Simulation summary

MgZr2Sn (space group P4/mmm, no. 123)
functional: LDA
remark: without LO-TO splitting
top zone-centre optical mode: 274 cm⁻¹

Sr2Au3Ge (space group R-3m, no. 166)
functional: HISS
remark: without LO-TO splitting
top zone-centre optical mode: 146 cm⁻¹